Simulation summary

* TaO (No. 166), at 4 GPa: r2SCAN min. optical phonon freq. at Γ (imag. as negative) 207.3 cm-1
* Rh2PdSn (I4/mmm): PBEsol density of electronic states g(E) within roughly 0.2 eV on either side of the Fermi level 1.295 states/eV per atom, ⟨vF⟩ 2.597 10⁵ m/s, VRH shear modulus G 71.43 GPa, Young's modulus (Voigt–Reuss–Hill average) 192.8 GPa, stiffness matrix element C11 286.9 GPa, stiffness matrix element C12 156.9 GPa
* TiRu2CN2 (No. 164): r2SCAN density of electronic states g(E) within roughly 0.2 eV on either side of the Fermi level 0.655 states/eV per atom, ħω_p (directional average) 3.876 eV, unscreened plasma energy in the basal plane 3.781 eV, c-axis unscreened plasma energy 4.058 eV, directionally averaged resistivity–mean free path product 11.40 10⁻¹⁶ Ω m², ab-plane ρ × λ 11.84 10⁻¹⁶ Ω m²
* Al6PAs5 (C222), +1.5% biaxial strain in the (001) plane: DD-r2SCANH computed E_gap 2.11 eV
* ZrVGe (No. 139): PET-OMat-S (machine-learned potential) formation enthalpy -0.67 eV/atom
* rhombohedral alite (Ca3SiO5), +1% uniaxial strain along [0001], other dimensions held: PBEsol static dielectric constant κ 10.5
* Zr2Ti3WC6 (P4/mmm): PBEsol formation enthalpy -0.71 eV/atom
* AuNiTe2 (No. 166): SevenNet-l3i5 (machine-learned potential) min. optical phonon freq. at Γ (imag. as negative) 23.69 cm-1
* ZrRuIrSi2 (No. 119): LAK formation enthalpy -0.95 eV/atom
* GaAl3P2Sb2 (No. 160): GAM min. optical phonon freq. at Γ (imag. as negative) 49.53 cm-1
* CsAuSe2O8 (No. 2): r2SCAN min. optical phonon freq. at Γ (imag. as negative) 43.57 cm-1, average high-frequency dielectric constant 3.183, direction-averaged n(0) 1.784
* Zr2RhP (No. 38): HSE06 density of electronic states g(E) within roughly 0.2 eV on either side of the Fermi level 0.548 states/eV per atom, ⟨vF⟩ 4.381 10⁵ m/s
* LiHfIrSn (No. 216): LDA formation enthalpy -0.82 eV/atom
* Au2In2TeSe3 (C2): HSE06 (remark: without LO-TO splitting) maximum zone-center phonon frequency (no LO-TO splitting) 210 cm-1
* AgLa2Y (No. 123): PBEsol (remark: doubtful) ⟨vF⟩ 2.969 10⁵ m/s
* BaAs2Sb (C2/m): HISS electron band mass 0.32 m_e